{"compound": "TiK2Br4I2", "space_group": "C2/m", "system": "(001) surface, film thickness 12.5 Å", "method": "rev-vdW-DF2", "conduction band minimum below the vacuum level [eV]": 4.85}
{"compound": "PtRh2V3", "space_group": "P4/mmm", "method": "PBEsol", "remark": "without LO-TO splitting", "maximum zone-center phonon frequency (no LO-TO splitting) [cm^-1]": 290}
{"compound": "BiYO2I2", "space_group": "P4mm", "system": "neutral iodine vacancy (next to 1 Bi, 8 I, 4 O and 4 Y), 24-site supercell", "method": "LDA", "remark": "doubtful", "M_tot per cell [μB]": 0.310, "maximum site-projected spin moment [μB]": 0.031}
{"compound": "MoYN3", "space_group": "Pmc21", "system": "(010) surface, film thickness 11.8 Å", "method": "HSE06", "ionization energy [eV]": 5.59}
{"compound": "AlZnPd4Zr2", "space_group": "P-3m1", "system": "iron incorporated on the palladium sublattice (next to 4 Pd, 3 Zn and 4 Zr), site fraction 1/16", "method": "BLYP", "density of states N(E) averaged over approximately EF ± 0.4 eV [states/eV per atom]": 0.592}
{"compound": "InAgLaSr", "space_group": "F-43m", "method": "r2SCAN", "density of states N(E) averaged over approximately EF ± 0.2 eV [states/eV per atom]": 0.705, "mean carrier speed at the Fermi energy [10⁵ m/s]": 4.218}
{"compound": "In3PdMg12", "space_group": "P4/mmm", "system": "neutral magnesium vacancy (site 2 of 5), vs. pure elements, 32 atoms/cell", "method": "PBEsol", "energy of formation [eV]": 0.80}
{"compound": "Sr3PbTe4", "space_group": "P4/mmm", "system": "(110) surface, 9.8 Å film", "method": "r2SCAN+rVV10", "surface formation energy [J m⁻²]": 0.42}
{"compound": "Sn3GeSi10", "space_group": "R3m", "system": "neutral tin vacancy (site 1 of 3), vs. pure elements, 42 atoms/cell", "method": "HSE06", "remark": "doubtful: a label or description may not fit the structure that was computed", "energy of formation [eV]": 2.12}
{"compound": "Mo2V9", "space_group": "C2/m", "method": "PET-OMat-S (machine-learned potential)", "K0 [GPa]": 181}
{"compound": "CuBaAs", "space_group": "P63/mmc", "system": "neutral native copper interstitial, vs. pure elements, 24 atoms/cell", "method": "r2SCAN+SOC", "remark": "doubtful: it includes the strain energy of another functional's geometry", "energy of formation [eV]": 2.26}
{"compound": "Ba2Ir2BGe2", "space_group": "C2/m", "system": "(010) surface, 8.6 Å film", "method": "r2SCAN+SOC", "density of states N(E) averaged over approximately EF ± 0.2 eV [states/eV per atom]": 0.450}